First-principles data

With r2SCAN+rVV10, we obtain for the reaction [C4H9S]* + HfI4 → I* + [C4H9S]HfI3 at a full inhibitor layer of butanethiol (bound by BuSH → C4H9S* + ½ H2; 6.1 per nm²), less one molecule per cell, on bare W(110) slab (1.48 nm² of surface per supercell) (remark: the reference layer relaxed to a lower form) a Bader charge of the reacting W atom at the transition state of 0.42 e, a Bader charge of the reacting S atom at the transition state of -0.72 e, a Bader charge of the reacting Hf atom at the transition state of 1.52 e and a Bader charge of the reacting I atom at the transition state of -0.42 e.